{"compound": "Rb2NiCl7", "space_group": "C2/c", "method": "r2SCAN+U+rVV10", "absolute difference between majority- and minority-spin VBM energies [eV]": 0.05, "spin splitting between the conduction band edges [eV]": 1.47}
{"compound": "Ag2SnTe2", "space_group": "Pm", "method": "r2SCAN+rVV10", "bulk modulus divided by modulus of rigidity": 3.38, "longitudinal speed of sound [km s⁻¹]": 2.50, "shear-wave speed cs [km s⁻¹]": 1.15, "mean sound speed [km s⁻¹]": 1.30, "Debye temperature (ΘD) [K]": 127, "theoretical minimum κL [W m⁻¹ K⁻¹]": 0.29}
{"compound": "Ta6Ru5Pt", "space_group": "Immm", "method": "r²SCAN", "calculated E_gap [eV]": 0.0}
{"compound": "Y2Ru", "space_group": "P-62m", "method": "r²SCAN", "mean atomic volume [Å³ per atom]": 24}
{"compound": "ZrPd2Au6", "space_group": "C2/m", "method": "r²SCAN", "DOS at EF with SOC [per eV per atom]": 0.34}
{"compound": "ScTa(PO4)2(SO4)", "space_group": "Cc", "method": "r²SCAN", "m*_DOS (electrons) [m₀]": 5.5, "effective density of states in the conduction band at 300 K [cm^-3]": 3.3e+20, "energy separation between the two lowest conduction bands [eV]": 0.10, "hole effective mass [m₀]": 4.9, "density of states effective mass of holes [m₀]": 5.4, "VB effective density of states at 300 K [cm^-3]": 3.1e+20}
{"compound": "Ag3ZnF7", "space_group": "Cm", "method": "r²SCAN", "stiffness matrix element C11 [GPa]": 72.7, "stiffness matrix element C12 [GPa]": 61.9, "stiffness matrix element C13 [GPa]": 38.5, "stiffness matrix element C22 [GPa]": 124, "stiffness matrix element C23 [GPa]": 67.1, "stiffness matrix element C33 [GPa]": 81.7}
{"compound": "Ca2Au3Ga4Ge", "space_group": "P-4m2", "method": "r²SCAN", "mean atomic volume [Å³ per atom]": 20}
{"compound": "Ca5VO6", "space_group": "C2/m", "method": "r2SCAN+U", "Neel temperature [K]": 6.4, "T_MFA [K]": 13, "Weiss constant θ [K]": -37, "magnon bandwidth [meV]": 3.3, "spin-wave velocity vsw (maximum) [km s⁻¹]": 1.8}
{"compound": "Cs2SnI5Br", "space_group": "I4mm", "method": "r2SCAN+rVV10 shifted to the HSE06 gap", "n(E ⊥ c) at 589 nm": 2.24, "index of refraction for c-polarized light (589 nm)": 2.15}
{"compound": "Ca2Pt4AlSi3", "space_group": "P-4m2", "method": "r²SCAN", "mean atomic volume [Å³ per atom]": 18}
{"compound": "Rb2MnSe2S", "space_group": "P-1", "method": "r2SCAN+rVV10", "largest spin magnetic moment in an atom-centered sphere [μB]": 2.74}
{"compound": "SrCaBiI", "space_group": "R-3m", "method": "r2SCAN+rVV10 shifted to the HSE06 gap", "n(E ⊥ c) at 589 nm": 2.81, "index of refraction for c-polarized light (589 nm)": 2.70}
{"compound": "Sc4RhGa3", "space_group": "Pmm2", "method": "r²SCAN", "Drude plasma frequency [eV]": 3.09, "Fermi-surface rms average of vF [×10⁵ m/s]": 3.39, "product of resistivity and mean free path [×10⁻¹⁶ Ω m²]": 19.8, "lowest Drude plasma frequency [eV]": 1.51, "maximum plasma frequency [eV]": 4.47, "ρ × λ (best axis) [×10⁻¹⁶ Ω m²]": 10.5}
{"compound": "nickel(III) sulfide", "space_group": "R-3", "method": "r²SCAN", "Curie point [K]": 237, "T_MFA [K]": 335, "Weiss constant θ [K]": -329, "magnon bandwidth [meV]": 213}
{"compound": "Ta3WIr4", "space_group": "Pmmm", "method": "r²SCAN", "Ta 5d electron count per atom (filled states)": 3.9, "normalized first moment of the occupied Ta 5d projected density of states about EF [eV]": -3.06, "W 5d electron count per atom (filled states)": 4.9, "normalized first moment of the occupied W 5d projected density of states about EF [eV]": -2.90, "Ir 5d electron count per atom (filled states)": 7.9, "normalized first moment of the occupied Ir 5d projected density of states about EF [eV]": -3.46}
{"compound": "Pd9ZnIn2", "space_group": "P4/mmm", "method": "r²SCAN", "spectral reflectance R(λ) at 450 nm [%]": 59, "spectral reflectance R(λ) at 550 nm [%]": 66, "spectral reflectance R(λ) at 633 nm [%]": 67, "spectral reflectance R(λ) at 650 nm [%]": 67}
{"compound": "Pb2Pm2O7", "space_group": "Fd-3m", "method": "r2SCAN shifted to the HSE06 gap", "linear absorption coefficient (direct transitions, 589 nm) [per μm]": 0.00, "ideal solar cell efficiency for a 0.5 μm thick absorber with direct absorption only [%]": 4.1}
{"compound": "BaAg6Se4", "space_group": "I4/mmm", "method": "GW (G0W0@HSE06)", "spectral weight of the quasiparticle peak at the VBM": 0.70, "quasiparticle renormalization factor Z at the CBM": 0.72}
{"compound": "Ba2Mg5Sn3", "space_group": "Ibam", "method": "HSE", "calculated E_gap [eV]": 0.0}
{"compound": "NiGa2CrO6", "space_group": "C2/c", "method": "r2SCAN+U", "electronic DOS at the Fermi energy [per eV per atom]": 0.032}
{"compound": "Ho5V2O12", "space_group": "P-1", "method": "r2SCAN+U", "maximum atomic-sphere spin moment excluding 4f moments [μB]": 0.40}
{"compound": "TlC3H2S", "space_group": "P-1", "method": "r²SCAN", "S 3p electron count per atom (filled states)": 4.4, "occupied S 3p band centre relative to the VBM [eV]": -2.48}
{"compound": "Sc8Ru2Pd", "space_group": "Imm2", "method": "r²SCAN", "Vzz(Ru) [×10²¹ V/m²]": 10.6, "asymmetry parameter η of the Ru EFG tensor": 0.23, "abs(CQ) for Ru [MHz]": 118, "highest-frequency Ru NQR line [MHz]": 35.0, "Vzz(Pd) [×10²¹ V/m²]": -6.42, "asymmetry parameter η of the Pd EFG tensor": 0.63}
{"compound": "SeBr3Cl", "space_group": "Pmn21", "method": "r2SCAN+rVV10", "energy above the convex hull [meV per atom]": 49, "E_coh [eV per atom]": 1.89, "ρ [g/cm3]": 3.72}
{"compound": "NaPbZnCl5", "space_group": "C2/c", "method": "r2SCAN+rVV10", "energy above the convex hull [meV per atom]": 62, "E_coh [eV per atom]": 3.12, "ρ [g/cm3]": 3.83, "spin-orbit-corrected formation energy per atom [eV per atom]": -1.523}
{"compound": "La3AgN3", "space_group": "P4/mmm", "method": "r²SCAN", "B0 [GPa]": 117}
{"compound": "CsPuO2", "space_group": "R-3m", "method": "r²SCAN", "m(Pu) [μB]": 4.38, "m(O) [μB]": -0.05}
{"compound": "C5H5AgN2O2", "space_group": "P21/c", "method": "r2SCAN+rVV10", "mean net atomic charge of Ag from Bader analysis [e]": 0.63, "mean net atomic charge of C from Bader analysis [e]": 0.78, "mean net atomic charge of O from Bader analysis [e]": -1.25, "mean net atomic charge of N from Bader analysis [e]": -1.32, "mean net atomic charge of H from Bader analysis [e]": 0.12}
{"compound": "RbZnScCl6", "space_group": "P-31c", "method": "r2SCAN+rVV10", "mean atomic volume [Å³ per atom]": 29}
{"compound": "SrAuZn2In", "space_group": "Imm2", "method": "r²SCAN", "electronic DOS at the Fermi energy [per eV per atom]": 0.49}
{"compound": "ThCoC2", "space_group": "Amm2", "method": "r²SCAN", "ρλ product along the least favorable axis [×10⁻¹⁶ Ω m²]": 24.9}